Computed values

HISS run on CaCo2SiGe in Fmm2 finished: mean density of states in a window of roughly ±0.4 eV centred on EF = 0.198 states/eV per atom
DFT-HSE06 run on monoclinic ordered Sn0.875Ge0.125 in Cm, monoclinic finished: mean density of states in a window of roughly ±0.4 eV centred on EF = 0.051 states/eV per atom
AM05 run on orthorhombic SrTiPt2 in Cmmm, orthorhombic finished: mean density of states in a window of roughly ±0.4 eV centred on EF = 0.677 states/eV per atom
vdW-DF3-opt1 run on cubic ordered Zn0.75Hg0.25Sn2 in Pm-3m, cubic (remark: doubtful) finished: mean density of states in a window of roughly ±0.4 eV centred on EF = 0.339 states/eV per atom
PBEsol+SOC run on Pd3O8 in R-3 finished: mean density of states in a window of roughly ±0.4 eV centred on EF = 0.520 states/eV per atom
DFT-PBEsol run on Pr2Co3CuB4 in C222 finished: mean density of states in a window of roughly ±0.4 eV centred on EF = 1.502 states/eV per atom, degree of spin polarisation around EF = 70.16 %, max. atomic spin moment ms = 1.853 Bohr magnetons
HSE12 run on Co6Zn3Si2Ge in Cmmm, -2% biaxial strain in the (001) plane finished: mean density of states in a window of roughly ±0.4 eV centred on EF = 0.291 states/eV per atom, E_strained − E_unstrained = 10.03 meV atom⁻¹, mean in-plane normal stress in the tension-positive convention = -6.012 GPa
rMS-RPBEl run on rhombohedral Y6NbS12 in R-3, rhombohedral finished: mean density of states in a window of roughly ±0.4 eV centred on EF = 0.492 states/eV per atom
HSE06+D3(BJ) run on RhO2 in R-3m finished: mean density of states in a window of roughly ±0.4 eV centred on EF = 0.576 states/eV per atom
DFT (LDA) run on rhombohedral Pt3STe3Se2 in R3, rhombohedral finished: mean density of states in a window of roughly ±0.4 eV centred on EF = 0.334 states/eV per atom
MS-PBEl run on trigonal Mg3Cu3S4Te2 in P3m1, trigonal, at 4 GPa finished: mean density of states in a window of roughly ±0.4 eV centred on EF = 0.532 states/eV per atom
BEEF-vdW run on orthorhombic Ag10PtAu in Fmmm, orthorhombic finished: mean density of states in a window of roughly ±0.4 eV centred on EF = 0.282 states/eV per atom, alloy formation enthalpy from the Pmmm parent compounds Ag5Pt and Ag5Au = -2.792 meV atom⁻¹